Crystal & Case & Method & Remark & Result \\
\hline
an O vacancy with added Se near the interface of amorphous Al2O3 on amorphous InGaZnO4 & 0.2 Å into the amorphous InGaZnO4 from interface 1 & HISS & one site in one model; a metastable level in HSE06; the passivant doesn't stay bonded at the defect; includes a wider rearrangement of the stack; its depth differs with its charge; the same calculation in HSE06 missed its lab check & transition level above valence band of amorphous InGaZnO4 (+5/+4) 1.25 eV \\
oxygen vacancy near the a-SiO$_2$/a-InGaZnO$_4$ interface (model 2) & 3.2 Å deep in a-InGaZnO$_4$, measured from interface 1 & HSE06 & one site in one model; one charge is only metastable; the glass itself may hold the carrier; the defect moves or rebonds away from this site; an unsure charge correction; a lower structure may be missing; this method missed its lab check & transition level above valence band of amorphous InGaZnO4 (+2/0) 3.11 eV \\